LDA (VWN) gives trigonal Ni$_{5}$Pd [P$\bar{3}$m1, No. 164] a density of states within about 0.4 eV of the Fermi energy of 1.562 states/eV per atom, a spin polarization near the Fermi level of -60.67 % and a largest atomic spin magnetic moment of 0.687 Bohr magnetons.
HSE06 gives Bi incorporated on the Sn sublattice (site 2 of 4) in monoclinic Sn$_{4}$SiGe$_{5}$ [Cm, No. 8] (1 in 12) a density of states within about 0.4 eV of the Fermi energy of 0.149 states/eV per atom.